Simulation summary

[r²SCAN with HSE06 band edges] lapieite (NiCuSbS3), iron-for-nickel substitution (remark: further charges may be stable): no. of unpaired electrons for defect charge +1 = 3, no. of unpaired electrons for defect charge 0 = 2
[r²SCAN with HSE06 band edges] ZnSeO3 (Pnma), interstitial hydrogen atom: no. of unpaired electrons for defect charge +1 = 0.00, no. of unpaired electrons for defect charge 0 = 1, no. of unpaired electrons for defect charge -1 = 0.00
[r²SCAN+rVV10 with HSE06 band edges] chalcopyrite GaAgSe2 (I-42d), nitrogen-for-selenium substitution (remark: further charges may be stable): no. of unpaired electrons for defect charge 0 = 1, no. of unpaired electrons for defect charge -1 = 0.00
[r²SCAN+rVV10 with HSE06 band edges] Y2TeSe2 (Immm), interstitial selenium (remark: further charges may be stable): no. of unpaired electrons for defect charge +3 = 1, no. of unpaired electrons for defect charge 0 = 0.00, no. of unpaired electrons for defect charge -1 = 1, no. of unpaired electrons for defect charge -2 = 0.00
[r²SCAN with HSE06 band edges] Mg4P6N12S (I-43m), N vacancy: no. of unpaired electrons for defect charge +3 = 0.00, no. of unpaired electrons for defect charge +1 = 0.00, no. of unpaired electrons for defect charge 0 = 1, no. of unpaired electrons for defect charge -1 = 0.00, no. of unpaired electrons for defect charge -2 = 1
[r²SCAN with HSE06 band edges] YWN3 (C2/c), W vacancy (remark: further charges may be stable): no. of unpaired electrons for defect charge +3 = 1, no. of unpaired electrons for defect charge +2 = 0.00, no. of unpaired electrons for defect charge 0 = 0.00, no. of unpaired electrons for defect charge -1 = 1, no. of unpaired electrons for defect charge -2 = 2, no. of unpaired electrons for defect charge -3 = 1
[r²SCAN+rVV10 with HSE06 band edges] Cd3TeS2 (Fdd2), Te on Cd's site, site 16b at 0.02 0.08 0.51: no. of unpaired electrons for defect charge +2 = 0.00, no. of unpaired electrons for defect charge +1 = 1, no. of unpaired electrons for defect charge 0 = 0.00, no. of unpaired electrons for defect charge -1 = 1
[r²SCAN with HSE06 band edges] Mg2Mo3O8 (magnesium molybdenum oxide) (P6_3mc), chromium-for-magnesium substitution, Wyckoff position 2b at (1/3, 2/3, 0) (remark: further charges may be stable): no. of unpaired electrons for defect charge +3 = 3, no. of unpaired electrons for defect charge +2 = 2, no. of unpaired electrons for defect charge +1 = 3, no. of unpaired electrons for defect charge 0 = 4
[r²SCAN with HSE06 band edges] wurtz-stannite MgCu2SiSe4, vacancy on the silicon sublattice (remark: further charges may be stable): no. of unpaired electrons for defect charge +2 = 0.00, no. of unpaired electrons for defect charge +1 = 1, no. of unpaired electrons for defect charge -1 = 3, no. of unpaired electrons for defect charge -2 = 2, no. of unpaired electrons for defect charge -3 = 1
[r²SCAN with HSE06 band edges] GaAl2N3 (Cm), O on N's site, site 2a at 0.18 0 0.48 (remark: further charges may be stable): no. of unpaired electrons for defect charge +1 = 0.00, no. of unpaired electrons for defect charge 0 = 1
[r²SCAN with HSE06 band edges] K2LiAlP2 (potassium lithium aluminum phosphide) (Ibam), barium-for-potassium substitution (remark: further charges may be stable): no. of unpaired electrons for defect charge +1 = 0.00, no. of unpaired electrons for defect charge 0 = 1
[r²SCAN with HSE06 band edges] ZnZrNb2O8 (zinc zirconium niobium oxide) (P2), vacancy on the oxygen sublattice, atomic position 2e: 0.28, 0.8, 0.81 (remark: further charges may be stable): no. of unpaired electrons for defect charge +2 = 0.00, no. of unpaired electrons for defect charge +1 = 1, no. of unpaired electrons for defect charge 0 = 0.00